| crystal | symmetry | system | measured | theory | remark | result |
|---|---|---|---|---|---|---|
| WO3 | P4/nmm | Ti substituting for W, 1 in 8 | undoped WO3 (P21/c): band gap = 2.7 eV | HSE06 | - | calculated largest gap near E_F 2.080 eV; calculated energy gap between occupied and unoccupied states 0.000 eV |
| Sc4Ag2CuAl | R-3m | - | - | r2SCAN | - | near-Fermi-level density of states (DOS, window half-width ≈ 0.2 eV) 0.718 states/eV per atom |
| (110) tetragonal La2InGa surface | #123 | film thickness 10.7 Å | - | HSE06 | - | near-Fermi-level density of states (DOS, window half-width ≈ 0.2 eV) 0.598 states/eV per atom |
| trigonal LaPtI | #164 | - | - | rVV10 | - | calculated electronic band gap 1.1 eV |
| monoclinic In3GaAl2As6 | #6 | - | - | PBEsol+D3 | - | calculated largest gap near E_F 0.300 eV; calculated energy gap between occupied and unoccupied states 0.300 eV |
| BaMgPdAl | R3m | - | - | r2SCAN | - | formation energy from the elements -0.4 eV/atom |
| InGa3Te2Se2 | Cm | sheet, 2 layers | - | r2SCAN+D3(BJ) | - | cleavage energy E_cl 0.3 J m-2 |
| rhombohedral Hf3ZrC2N2 | #160 | - | - | r2SCAN+D3(BJ) | - | near-Fermi-level density of states (DOS, window half-width ≈ 0.4 eV) 0.218 states/eV per atom |
| orthorhombic LiH2OCl | #51 | P replacing O, 1-in-8 replacement | - | BEEF-vdW | doubtful: it includes the strain energy of another functional's geometry | energy of substitution 5.2 eV |
| tetragonal Cu5AlP | #123 | neutral missing Al atom, vs. pure elements, 28 atoms/cell | - | SevenNet-0 (machine-learned potential) | doubtful: it relaxed to a cell whose proportions differ from the given one's by over 8% | ΔE_f 1.8 eV |
| chalcopyrite CuAlSe2 | - | Pd replacing Al, 1-in-10 replacement | - | r2SCAN+D3(BJ)-ATM | doubtful: it includes the strain energy of another functional's geometry | energy of substitution 2.8 eV |
| Nb2W2Mo3 | C2/m | (001) surface, 21.1 Å film | - | PBEsol | - | work function Φ 3.9 eV |
| (11-20) trigonal VW3CN3 surface | #156 | film thickness 4.3 Å | - | PBEsol | - | E_surf 3.0 J m-2 |
| (001) monoclinic Li4SeO5 surface | #15 | film thickness 11.6 Å | - | SevenNet-l3i5 (machine-learned potential) | - | E_surf 0.6 J m-2 |
| rhombohedral RbRuCl6 | #166 | F replacing Cl, 1-in-24 replacement | - | optB88-vdW | - | calculated largest gap near E_F 0.511 eV; calculated energy gap between occupied and unoccupied states 0.511 eV |
| Y5BiSc2O12 | P1 | - | - | PBEsol | - | volume per atom 14 Å^3/atom |
| SrPt2ZnGe | - | (100) surface slab, slab thickness of about 9 Å, indexed in the ordered cell, Pt atoms nearest the surface replaced with Ir | - | WC | - | work function Φ 3.9 eV |
| La2CoSi | R3m | neutral Si interstitial, 28-atom cell | - | r2SCAN+SOC | - | near-Fermi-level density of states (DOS, window half-width ≈ 0.4 eV) 1.039 states/eV per atom |
| LiCdBO3 | P-1 | (110) surface, 8.8 Å film | - | r2SCAN+D3(BJ) | - | IP 5.5 eV |
| Hf2TiTe6 | - | neutral Ti-on-Te antisite (next to 3 Hf) in a sheet, 27-atom cell | - | HSEsol | doubtful | work function Φ 4.7 eV |
| Co4PdNi | Amm2 | - | - | PET-OMat-S (machine-learned potential) | without LO-TO splitting | highest Γ-point phonon frequency 273 1/cm |
| MgTi5Ni6 | C2/m | neutral Ti vacancy (site 2 of 3), 24-atom cell | - | HSE06 | - | near-Fermi-level density of states (DOS, window half-width ≈ 0.4 eV) 0.612 states/eV per atom |
| rhombohedral In2TeS | #160 | ultrathin sheet, 1-layer | - | r2SCAN+SOC | doubtful: it includes the strain energy of another functional's geometry | formation energy from the elements -0.5 eV/atom |
| TaNiAl2 | P4/mmm | (110) surface, 8.0 Å film | - | HSE03+SOC | - | near-Fermi-level density of states (DOS, window half-width ≈ 0.2 eV) 0.419 states/eV per atom |